compound  case  theory  remark  result
thermal ALD of Ni2Al3 on Al-terminated Ni2Al3(10-11) from Ni(Me-amd)2, then Al(N(CH3)2)3, then H2  doses: 10 Pa for 2 s then 100 Pa for 10 s then 100 Pa for 10 s, with 5 s purges, Me-amd: N,N'-dimethylacetamidinate  a mean-field microkinetic model on r2SCAN+rVV10//rev-vdW-DF2 (worse than guessing on published processes)  this model missed its lab check; growth from the precursor alone may be false; the precursor already loosens a ligand as it lands; the model has no sink for the precursor's carbon, so any that stays limits growth; saturation is unsure, as dense layers rebuild the surface; no growth of Ni2Al3, with solid AlN favoured; that may be false, as this functional puts deposition too far uphill; not yet steady  net Al growth per cycle (100 °C) 0.00 atoms/nm²; net Ni growth per cycle (100 °C) 0.028 atoms/nm²
thermal ALD of NiAl on Al-terminated NiAl(100) using Ni(CH₂CHCH₂)₂, Al(CH₃)₂Cl and H₂ in sequence  doses: 10 Pa for 2 s then 100 Pa for 10 s then 100 Pa for 10 s, with 5 s purges  a mean-field microkinetic model on RPBE//rev-vdW-DF2 (worse than guessing on published processes)  this model missed its lab check; growth from the precursor alone may be false; the model has no sink for the precursor's carbon, so any that stays limits growth; no growth of NiAl, with solid C favoured; that may be false, as this functional puts deposition too far uphill; the co-reactant alone keeps depositing its own metal; not yet steady  net Al growth per cycle (300 °C) 0.67 atoms/nm²; net Ni growth per cycle (300 °C) 0.00 atoms/nm²
thermal ALD of CuAl2 on Al/Cu-terminated θ-CuAl2(101) from Cu(hfac)(vtms), then Al(CH3)2Cl, then H2  doses: 10 Pa for 2 s then 100 Pa for 10 s then 100 Pa for 10 s, with 5 s purges, hfac: hexafluoroacetylacetonate, vtms: vinyltrimethylsilane, SiC5H12  a mean-field microkinetic model on RPBE//rev-vdW-DF2 (worse than guessing on published processes)  this model missed its lab check; the precursor already loosens a ligand as it lands; the model has no sink for the precursor's carbon, so any that stays limits growth; some by-products' volatility is assumed; saturation is unsure, as dense layers rebuild the surface; no growth of CuAl2, with solid Al2O3 favoured; that may be false, as this functional puts deposition too far uphill; not yet steady  net Al growth per cycle (400 °C) 0.055 atoms/nm²; net Cu growth per cycle (400 °C) 0.028 atoms/nm²